Computed values

r²SCAN run on Cu diffusion along the Rh(111)/Si-terminated 3C-SiC(111) coincidence interface, 4:3 coincidence cell, rotation angle 30°, SiC strained by 0.7% and 0.7% (remark: this method missed its lab check; an idealized interface; may depend on the cell's width) finished: ΔE_int for Cu (interstitial or interstitialcy, relative to the most stable Cu state there) = 3.38 eV